Calculated properties

r2SCAN+rVV10 predicts that H2O2 adsorbed on bare W(110) (coverage 0.88 per nm², intact) (remark: at best metastable, as a reacted form is lower in r2SCAN+rVV10) has a closest bonding distance of adsorbate O to surface W of 2.19 Å, a largest O-O bond length change upon adsorption of 0.049 Å and a largest O-H bond length change upon adsorption of 0.019 Å.
r2SCAN+rVV10 gives clean monoclinic WO3(001) substrate after Mo(CO)6 adsorption (molecular adsorption, coverage 0.92 nm⁻²) a closest bonding distance of adsorbate O to surface W of 2.59 Å, a largest Mo-C bond length change upon adsorption of -0.034 Å and a largest C-O bond length change upon adsorption of 0.014 Å.
rev-vdW-DF2 predicts that atomic O adsorbed on bare WC(0001), ending in W (areal density of adsorbates: 1.14 nm⁻²) has a closest bonding distance of adsorbate O to surface W of 2.06 Å.